According to r²SCAN+rVV10, the etch step (*O)3Si(CH3) + HF(g) + HF(g) → (*O)3SiF + CH4(g) + HF(g) (HF replacing CH3, with a second HF as the proton's relay) on a-SiO2 with 4.1 Si-CH3 groups/nm² (at the Si that starts bonded to O at 1.62, O at 1.64, O at 1.67 and C at 1.85 Å, whose 1.85 Å bond breaks, 1.45 nm² cell) (remark: this method missed its lab check on barriers; may include the release of crowding strain; one patch of a glass that a learned potential made; one site of one small amorphous model) has an E(TS) − E(adsorbed reactants) of 2.23 eV, a saddle-point energy relative to the separated-reactant asymptote of 1.29 eV and a backward barrier from the surface-bound products of 3.43 eV.